Calculated properties

With r2SCAN, we obtain for Cl diffusion along the Σ19 (331)[1-10] symmetric tilt grain boundary in fcc Cu (remark: this method missed its lab check) an energy change on segregation from the lowest-energy site in bulk Cu (negative if energetically favourable) of -1.02 eV.